[PET-OMat-S (machine-learned potential)] Cu4Hg (I4/m), +1% [110] uniaxial strain (remark: without LO-TO splitting): highest phonon wavenumber at q = 0 (without LO–TO splitting) = 185 cm^-1
[HSE06+D3(BJ)] HfSe3 (P21/m) (remark: without LO-TO splitting): highest phonon wavenumber at q = 0 (without LO–TO splitting) = 300 cm^-1; vs measured: highest zone-centre phonon 296 cm⁻¹ (Ag diatomic Se-Se stretch, Raman)
[DFT-PBEsol] GaAlSrB2O7 (R3), (0001) plane strained biaxially by +1.5% (remark: without LO-TO splitting): highest phonon wavenumber at q = 0 (without LO–TO splitting) = 1250 cm^-1
[rVV10] WMoSe4 (Cm), at 4 GPa (remark: without LO-TO splitting): highest phonon wavenumber at q = 0 (without LO–TO splitting) = 325 cm^-1
[PET-OMAD-S (machine-learned potential)] TiSe2 (Pbcn), -1.6% biaxial strain in the (001) plane (remark: without LO-TO splitting): highest phonon wavenumber at q = 0 (without LO–TO splitting) = 313 cm^-1
[DFT-PBEsol] PbCd4Te5 (R3m) (remark: without LO-TO splitting): highest phonon wavenumber at q = 0 (without LO–TO splitting) = 154 cm^-1
[PET-OMAD-S (machine-learned potential)] Al2Nb3ZrC2 (P3m1) (remark: without LO-TO splitting): highest phonon wavenumber at q = 0 (without LO–TO splitting) = 643 cm^-1
[PET-MAD-S 1.6 (machine-learned potential)] ZrIn2Ga (I4/mmm), at 1 GPa (remark: without LO-TO splitting): highest phonon wavenumber at q = 0 (without LO–TO splitting) = 195 cm^-1